Calculated properties

With r²SCAN, we obtain for migration of the Ru interstitial in HfB₂ (P6/mmm) (remark: not checked against measurements; may not be converged with the cell's size) a dissolution energy of Ru at the rate-limiting saddle point (reference: bulk ruthenium) of 12.15 eV.

With PBEsol on r2SCAN geometries, we obtain for migration of the Al interstitial in WSi₂ (I4/mmm) (remark: not checked against measurements; may not be converged with the cell's size) a dissolution energy of Al at the rate-limiting saddle point (reference: bulk aluminum) of 6.88 eV.